Calculated properties

Q: What does revTPSS give for KNaBiNbO$_6$ [#216] (remark: doubtful: the cell and its end members may not have kept one structure)?
A: The energy of mixing ΔE$_{mix}$ (reference states: K$_2$BiNbO$_6$ and Na$_2$BiNbO$_6$, both in space group Fm-3m) is 1.475 meV/atom.